pre-reaction complex of the gas-phase ligand exchange NiCl₂ + SiH₂I₂ → NiClI + SiH₂ClI, S = 1 by r2SCAN-D4//ωB97X-D3(BJ) (remark: not checked against measurements) => enthalpy minus the summed enthalpies of the isolated reactants, all at 298 K -52.5 kJ mol⁻¹
the reactant complex of the gas-phase abstraction Al(CH3CH(CH3)O)(CH3)2 + CF3 → Al(CH3CH(CH2)O)(CH3)2 + CHF3, doublet by PBE0-D3(BJ)//ωB97X-D3(BJ) (remark: not checked against measurements) => enthalpy minus the summed enthalpies of the isolated reactants, all at 298 K -12.4 kJ mol⁻¹
the reactant complex of the gas-phase ligand exchange Sc(C2H5)Br2 + Zn(C2H5)2 → Sc(C2H5)2Br + Zn(C2H5)Br, singlet by ωB97M-V//ωB97X-D3(BJ) (remark: not checked against measurements) => enthalpy minus the summed enthalpies of the isolated reactants, all at 298 K -125.0 kJ mol⁻¹
the product complex of the gas-phase abstraction MoH2(EtCp)2 + O → MoH(EtCp)2 + OH, triplet by PW6B95-D3(BJ)//ωB97X-D3(BJ) (remark: not checked against measurements) => enthalpy minus the summed enthalpies of the isolated reactants, all at 298 K -357.6 kJ mol⁻¹
the reactant complex of the gas-phase protolysis Hf(OH)Cl3 + H2O → Hf(OH)2Cl2 + HCl, singlet by PW6B95-D3(BJ)//ωB97X-D3(BJ) (remark: not checked against measurements) => enthalpy minus the summed enthalpies of the isolated reactants, all at 298 K -61.5 kJ mol⁻¹
product complex of the gas-phase reaction Hf(CH3)2Cp2 + Si(NH2)4 → Hf(CH3)2(NH2)Cp + Si(NH2)3(cyclo[CHCHCHCHCH]), singlet; second reactant: a molecular model of an amino group; surface modeled: silicon nitride by r2SCAN-D4//ωB97X-D3(BJ) (remark: not checked against measurements) => enthalpy minus the summed enthalpies of the isolated reactants, all at 298 K 91.8 kJ mol⁻¹
entrance-channel complex of the gas-phase WF₆ + Si(NH₂)(OSiH₃)₃ → W(NH₂)F₅ + SiF(OSiH₃)₃ reaction, singlet; second reactant: a molecular model of an amino group on oxide; surface modeled: silicon oxynitride by PW6B95-D3(BJ)//ωB97X-D3(BJ) (remark: not checked against measurements) => enthalpy minus the summed enthalpies of the isolated reactants, all at 298 K -43.4 kJ mol⁻¹
gas-phase adduct of YCl₃ with SiHCl₃ preceding the silylation step that forms Y(SiCl₃)Cl₂ and HCl, in the singlet electronic state by PBE0-D3(BJ)//ωB97X-D3(BJ) (remark: not checked against measurements) => enthalpy minus the summed enthalpies of the isolated reactants, all at 298 K -57.7 kJ mol⁻¹
MoF₅···(CH₃)₂NNH₂ reactant complex on the gas-phase protonolysis pathway to Mo(CH₃N(CH₃)NH)F₄ + HF, S = 1/2 by ωB97M-V//ωB97X-D3(BJ) (remark: not checked against measurements) => enthalpy minus the summed enthalpies of the isolated reactants, all at 298 K -149.5 kJ mol⁻¹
product complex of the gas-phase ligand exchange Al(N(CH3)2)3 + Si2H6 → AlH(N(CH3)2)2 + CH3N(CH3)SiH2SiH3, in the singlet electronic state by r2SCAN-D4//ωB97X-D3(BJ) (remark: not checked against measurements) => enthalpy minus the summed enthalpies of the isolated reactants, all at 298 K -50.0 kJ mol⁻¹
product complex of the gas-phase abstraction MoH2Cp2 + F → MoHCp2 + HF, S = 1/2 by PW6B95-D3(BJ)//ωB97X-D3(BJ) (remark: not checked against measurements) => enthalpy minus the summed enthalpies of the isolated reactants, all at 298 K -317.2 kJ mol⁻¹
product complex of the gas-phase ligand exchange Ru(acac)2(CO)2 + SiH2I2 → Ru(acac)I(CO)2 + SiH2IOC(CH3)(CHC(CH3)(O)), singlet; acac: acetylacetonate by r2SCAN-D4//ωB97X-D3(BJ) (remark: not checked against measurements) => enthalpy minus the summed enthalpies of the isolated reactants, all at 298 K -72.9 kJ mol⁻¹
reactant complex for gas-phase abstraction from RhH(PF₃)₄ by OH to give Rh(PF₃)₄ and H₂O, S = 1/2 by PW6B95-D3(BJ)//ωB97X-D3(BJ) (remark: not checked against measurements) => enthalpy minus the summed enthalpies of the isolated reactants, all at 298 K -6.6 kJ mol⁻¹
the product complex of the gas-phase ligand exchange MoO2Br2 + In(CH3)3 → MoO2(CH3)Br + In(CH3)2Br, singlet by ωB97M-V//ωB97X-D3(BJ) (remark: not checked against measurements) => enthalpy minus the summed enthalpies of the isolated reactants, all at 298 K -117.9 kJ mol⁻¹
the reactant complex of the gas-phase ligand exchange Ti(N(CH3)2)4 + SiH2Cl2 → TiH(N(CH3)2)3 + SiHCl2N(CH3)2, singlet by ωB97M-V//ωB97X-D3(BJ) (remark: not checked against measurements) => enthalpy minus the summed enthalpies of the isolated reactants, all at 298 K -64.1 kJ mol⁻¹
reaction intermediate of WH(O)₂Cl + AlH₃ → WH₂(O)₂ + AlH₂Cl (ligand exchange, gas phase), singlet state, reacting bonds present: old W–Cl and new W–H only by ωB97M-V//ωB97X-D3(BJ) (remark: not checked against measurements) => enthalpy minus the summed enthalpies of the isolated reactants, all at 298 K -169.0 kJ mol⁻¹